PBEsol predicts that a neutral Ag vacancy (6-fold site) in Ti3Ag3S8 (space group R-3m) (28-atom cell, from the pure elements) has a formation energy of 0.6 eV.

PBEsol gives a neutral vacant P site (Va_P) in CaPt4P2 (space group No. 136) (28-atom cell, chemical potentials of the pure elements) a formation energy of 1.9 eV.

PBEsol predicts that neutral B at an interstitial site (B_i) in Hf4Zr3N8 (space group No. 12) (30-atom cell, chemical potentials of the pure elements) (remark: doubtful) has a formation energy of 1.9 eV.

r²SCAN gives neutral N on the C site (N_C) in Ti5NbCN5 (space group No. 156) (48-atom cell, chemical potentials of the pure elements) (remark: doubtful: the cells may differ in a second way, such as a distortion that only some of them made, so their differences needn't come from the stated change) a formation energy of -1.8 eV.